Within WC, Cd2GeTe4 (I-4) (remark: doubtful: it includes the strain energy of another functional's geometry) is found to have a ΔH_f of -0.20 eV/atom.